Computed values

According to rigid-ion Morse (force field), SnZnMgO4 in Imma, orthorhombic has a volume of 11.5 Å³/atom.